Simulation summary

Crystal & System & Theory & Remark & Harmonic vibrational wavenumber ν̃ [cm-1] \\
\hline
α-cristobalite SiO$_2$(101) surface with 4.9 single silanol groups per nm² & band of the Si-O stretch of O bonded to Hf and Si (mixed with the Hf-O stretch of O bonded to Hf and Si; one mode per cell) at the reacting site after the step O-H* + Hf(OiPr)4 → O-Hf(OiPr)3* + iPrOH, 1.6 nm² cell & rev-vdW-DF2 & such values missed their lab check in r2SCAN+rVV10; the product may have lower forms & 1030 \\